Computed values

formula, system, functional, remark, gallium-71 quadrupolar coupling C_Q [MHz]
amorphous InGaZnO4, "Ga atom (bonded to 5 O; 2.81 Å from the defect) at an O vacancy (charge 0; the missing O was bonded to 1 In, 1 Ga and 1 Zn; nearest metals Ga at 1.8 Å, In at 2.1 Å, Zn at 2.4 Å, Ga at 2.8 Å and Ga at 3.2 Å)", HSE06 on r2SCAN geometries, such values missed their lab check; a learned potential made the glass; it may ionize in a larger cell, 19.8